Within r2SCAN+rVV10, a free-standing (011) slab of monoclinic (P21/c) Hf₀.₅Zr₀.₅O₂ with 8 cation layers (alternating Hf and Zr planes, 1 NH₃ adsorbed per 38 Å² cell on each surface) (remark: not checked against measurements; sensitive to the arrangement of H) is found to have an ECN of cation layer 7 from the higher-vacuum-level face of 6.5 and an ECN of cation layer 8 from the higher-vacuum-level face of 5.8.